Calculated properties

[LAK on r²SCAN geometries] a-InGaZnO₄ at a low density of 4.75 g/cm³, Ga atom (bonded to 4 O; 3.63 Å from the defect) at an O vacancy holding one H (charge +1; as H on metal; the missing O was bonded to 1 In, 1 Ga and 2 Zn; nearest metals Zn at 1.7 Å, Zn at 1.9 Å, Ga at 2.2 Å, In at 2.5 Å and Zn at 3.1 Å) (remark: such values missed their lab check; a learned potential made the glass): ⁷¹Ga quadrupole coupling constant (C_Q) = 15.2 MHz
[r2SCAN] Al-doped Pbcn HfO₂ (6.25 cat.% Al) with compensating O vacancies on 1.56% of O sites, in-plane lattice fixed to the polar phase's (001) plane at -2% biaxial strain, most stable orientation of this phase, one Hf₃₀Al₂O₆₃ special quasirandom structure (remark: not checked against measurements): shortest axis of the pseudocubic unit cell = 4.910 angstrom, second-longest pseudocubic lattice parameter = 5.139 angstrom, longest edge of the pseudocubic cell = 5.697 angstrom
[optB88-vdW//rev-vdW-DF2] SiH₂F* on Rh(111) (remark: the same calculation in rev-vdW-DF2 missed its lab check; some starts fell apart, so it may be short-lived): formation energy referenced to gas-phase HF, SiH₄ and H₂ = -2.24 eV
[r²SCAN with half a core hole] amorphous 1:3:2 indium-gallium-zinc oxide, O atom (neighbours Ga at 1.84 Å (which has 4 O), Ga at 1.86 Å (5 O), Zn at 1.91 Å (5 O)), no defects, quench #3, broadening = 1 eV, energy calibrated to expt. ZnO peak (remark: not checked against measurements; a learned potential made the glass): O K-edge σ_abs at peak 1 of 3 = 1.04 Mb, σ_peak (O K-edge, 2nd of 3 peaks) = 0.89 Mb, O K-edge XANES peak cross-section (peak 3 of 3) = 0.51 Mb
[PBEsol (partly with r²SCAN force constants) + T-matrix and Boltzmann transport] rutile SnO₂ [P4₂/mnm], As at the Sn position, defects of charge +1 at 1 × 10²⁰ cm⁻³, no scattering by free electrons or holes (remark: the same calculation in r2SCAN missed its lab check on dopants that give free carriers; the defect's scattering is probably a little low): mean phonon-defect scattering rate at 1.5 THz (force-constant perturbation only) = 0.29 ns⁻¹, mean phonon-defect scattering rate at 2 THz (force-constant perturbation only) = 1.1 ns⁻¹, mean phonon-defect scattering rate at 3 THz (force-constant perturbation only) = 22 ns⁻¹, mean phonon-defect scattering rate at 4 THz (force-constant perturbation only) = 25 ns⁻¹, mean phonon-defect scattering rate at 6 THz (force-constant perturbation only) = 45 ns⁻¹, mean phonon-defect scattering rate at 8 THz (force-constant perturbation only) = 96 ns⁻¹
[HSE06-D3(BJ)//r²SCAN+rVV10] amorphous TiO₂ film surface with an areal OH density of 4.1/nm², reaction O-H* + Ru(EtCp)(dmpd) → O-Ru(dmpd)* + EtCpH (Ru(EtCp)(dmpd) = (2,4-dimethylpentadienyl)(ethylcyclopentadienyl)ruthenium), 1.46 nm² supercell (remark: r2SCAN+rVV10 missed its lab check on barriers; one patch of a glass that a learned potential made): activation barrier from the adsorbed state = 1.85 eV, saddle-point energy relative to the isolated reactants = 0.15 eV
[transition-state theory on ωB97M-V//r²SCAN+rVV10] SiOCH, modeled as methylated amorphous SiO₂ with 2.8 Si-CH₃ and 1.4 OH per nm², reaction [C8H18O3P]* + Ru(tmm)(CO)3 → [C8H18O3P]Ru(tmm)(CO)2* + CO (Ru(tmm)(CO)3 = tricarbonyl(trimethylenemethane)ruthenium) at a full inhibitor layer of octylphosphonic acid (bound by OctPO3H2 + OH* → PC8H18O3* + H2O; 0.7 per nm²), 1.45 nm² surface unit cell, gas-phase pressure of 10 Pa (remark: not checked against measurements; one patch of a glass that a learned potential made; the separated products may be too high; the slab may have a lower form; with estimated vibrations): activation energy from the local Arrhenius slope for gaseous product desorption at 250 °C = 0.20 eV, log10 of the desorption rate constant of the gaseous product in s⁻¹ at 250 °C = 12.1
[LC-ωPBE-D3(BJ)/SMD//B3LYP-D4] solution-phase reaction H₂O₂ + Ga(OH)₂(SbH₂)(H₂O) → H₂O + Ga(OH)₂(OSbH₂)(H₂O) (solvent: water), 1 molar in pure water, molecules treated as undissociated, explicit solvent omitted (remark: checked against only a few measurements): reaction free energy at 25 °C = -346.4 kJ/mol